Simulation summary

orthorhombic YZn4 [Cmcm]
functional: r2SCAN meta-GGA
electronic DOS at the Fermi energy: 0.38 per eV per atom

CrCmOTe2 [C2/m]
functional: r2SCAN meta-GGA
d_NN(Cr–O): 2.06 Å
Cm–O nearest-neighbor distance: 2.35 Å
d_NN(Cr–Te): 2.69 Å

rhombohedral disodium hexabromoplatinate (Na2PtBr6) [R-3]
functional: r2SCAN+rVV10
mean Bader atomic volume of sodium: 9.9 Å3
mean Bader atomic volume of platinum: 16.2 Å3
mean Bader atomic volume of bromine: 35.2 Å3

MnTiSb2O8 [Cmmm]
functional: r2SCAN+U
energy separation to the next valence band of the same spin: 0.09 eV

monoclinic Ba6BiPo2I3 [C2/m]
functional: r2SCAN+rVV10
mean Bader charge on barium atoms: 1.28 e
mean Bader charge on bismuth atoms: -1.88 e
mean Bader charge on polonium atoms: -1.46 e
mean Bader charge on iodine atoms: -0.95 e

orthorhombic Sr5LaZn6 [Cmmm]
functional: r2SCAN meta-GGA
ħω_p: 3.44 eV
root-mean-square Fermi velocity: 4.66 ×10⁵ m/s
ρ_0 × λ: 21.2 ×10⁻¹⁶ Ω m²
lowest free-carrier plasma energy: 2.80 eV
max. plasma freq.: 3.92 eV
product of bulk resistivity and mean free path (ρ_0λ) along the optimal axis: 17.0 ×10⁻¹⁶ Ω m²

C15 HfZn2 [Fd-3m]
functional: r2SCAN meta-GGA
shear modulus of elasticity: 76.9 GPa
tensile modulus: 191 GPa
transverse contraction ratio: 0.24
calculated density: 10.6 g/cm^3
bulk modulus: 122 GPa
universal anisotropy index A^U: 0.02

cubic LaMgIn2 [Fm-3m]
functional: r2SCAN meta-GGA
occupation n_5p per In atom: 2.2
centre of gravity of the occupied In 5p states with respect to the Fermi energy: -2.23 eV